Calculated properties

compound & case & method & remark & ¹⁷O NMR quadrupolar coupling parameter C_Q [MHz] \\
\hline
a-InGaZnO$_{4}$ (cooling rate 270 K/ps) & O atom (bonded to 1 Ga and 2 Zn at 1.84 to 1.92 Å), defect-free, quenched sample 2 & LAK on r2SCAN geometries & such values missed their lab check; a learned potential made the glass & 4.71 \\